First-principles data

## Li3CrNp2Se6 [C2/m, no. 12]
r2SCAN results
V/N: 22.8 Å^3/atom